Calculated properties

r²SCAN+U gives VHoO3 (Pnma, #62) an incompressibility of 206 GPa.

r2SCAN gives LiNd(SO4)2 (P-1) an incompressibility of 59 GPa.

r2SCAN predicts that Mo3VB4 (Amm2, #38) has an incompressibility of 316 GPa.

r2SCAN gives Ni2Zr6N (C2/m, #12) an incompressibility of 128 GPa.

r2SCAN predicts that Ga5Mn2Y (I4/mmm, #139) has an incompressibility of 83 GPa.

r2SCAN predicts that tetragonal KN3 (I4/mcm) has an incompressibility of 24 GPa. Experimentally, it has a bulk modulus of 18.6 GPa.

r2SCAN gives MoVO2 (R-3m, #166) an incompressibility of 184 GPa.

r2SCAN predicts that AgSO2AsF6 (P21/c, #14) has an incompressibility of 22 GPa.